Computed values

## TiNiGeSi (space group Pmn2$_1$, no. 31), (100) facet, 3.9 Å thick
RPBE results
remark: doubtful: it includes the strain energy of another functional's geometry
specific surface energy: 1.01 J/m2

## GaAl$_2$AsSb$_2$ (space group Imm2, no. 44), (010) facet, 19.1 Å thick
PET-MAD-S 1.6 (machine-learned potential) results
specific surface energy: 0.67 J/m2

## RuNiCu (space group I4mm, no. 107), (110) facet, 3.7 Å thick
PBE results
specific surface energy: 2.09 J/m2

## Fe3Ge (space group Pm-3m), (111) surface, 8.3 Å film
PBE results
remark: doubtful: it includes the strain energy of another functional's geometry
specific surface energy: 1.47 J/m2

## cubic YSn$_3$, (111) facet, 5.4 Å thick
PW91 results
remark: doubtful: it includes the strain energy of another functional's geometry
specific surface energy: 0.49 J/m2

## zinc-blende InP (space group F$\bar{4}$3m, no. 216), (110) facet, 12.5 Å thick
Vashishta (force field) results
specific surface energy: 0.60 J/m2
lab value: surface energy = 0.86 J/m² (single crystal, (110) face, indentation bend fracture)

## MoAl$_{12}$ (space group Im$\bar{3}$, no. 204), (001) facet, 11.3 Å thick
CHGNet 0.3.0 (machine-learned potential) results
specific surface energy: 0.60 J/m2

## Au (space group Fm-3m), (001) surface, 10.2 Å film
LDA results
remark: doubtful: it includes the strain energy of another functional's geometry
specific surface energy: 1.38 J/m2
lab value: Au (Fm-3m): mean surface energy = 1.41 J/m² (near melting point)

## In5P4Sb (space group I-4m2), (100) surface, 6.4 Å film
PET-OMat-S (machine-learned potential) results
specific surface energy: 0.53 J/m2

## zinc-blende CdS, (110) facet, 10.4 Å thick
LDA results
remark: doubtful: it includes the strain energy of another functional's geometry
specific surface energy: 0.53 J/m2

## CoFe (space group R$\bar{3}$m, no. 166), (10$\bar{1}$0) facet, 4.3 Å thick
MACE-MPA-0 (machine-learned potential) results
specific surface energy: 2.22 J/m2

## Sc2AlN3 (space group C2/m), (001) surface, 17.7 Å film
MACE-MPA-0 (machine-learned potential) results
specific surface energy: 1.96 J/m2